DFT results

According to DFT (PBEsol), Na8O8SiTi (space group P1) has a cell volume per atom of 13.5 Å³/atom.